Within r²SCANh, tetragonal CdAs2 (I4_122) is found to have a volume of 25.3 Å³/atom. Within r²SCAN+rVV10, the (201) facet of stibnite Sb2S3 (Pnma) is found to have a surface energy of 0.30 J/m2. Within a hydrogen-like model (on r²SCAN's band mass), Al(i) in tetragonal MgHgZn2S4 (I-42m) (remark: a hydrogen-like estimate) is found to have a defect's donor level, below the conduction-band bottom of 0.03 eV. The (10-1) facet of monoclinic MnGe2Se4 (C2/m) was studied in r²SCAN+rVV10 (remark: perhaps lowered by a distortion), where its surface energy equals 0.43 J/m2.